First-principles data

Task: estimate the B2GP-PLYP-D3(BJ)//ωB97X-D3(BJ) result for the dissociation of RhHF2 into RhHF and F in the gas phase (remark: not checked against measurements).
Answer: bond dissociation energy at 0 K 3.86 eV

Task: estimate the PBE0-D3(BJ) result for gaseous RuCl2(CO)3.
Answer: shortest Ru-C distance (centre to ligand) 1.822 Å, longest Ru-C distance (centre to ligand) 1.912 Å, Ru-Cl distance (centre to ligand) 2.313 Å, intrinsic atomic orbital charge on the central Ru 0.72 e and Bader charge on the central Ru 1.07 e